DFT results

PBEsol (partly with r2SCAN force constants) + T-matrix and Boltzmann transport predicts that a substitutional Sn impurity at the C site in 3C-carborundum (defect conc. 1E20/cm3, q = +2, 2 unpaired e⁻, excl. free-carrier scattering) (remark: the same calculation in r2SCAN missed its lab check on dopants that give free carriers; the defect's scattering is probably a little low; leaves out scattering by the defect's spin or reorientation; may not be converged in the phonon mesh; rough, as its electronic state depends on the k-points) has a phonon heat conductivity at a temperature of 200 K of 174 W/mK, a phonon heat conductivity at a temperature of 400 K of 117 W/mK and a phonon heat conductivity at a temperature of 600 K of 89.9 W/mK.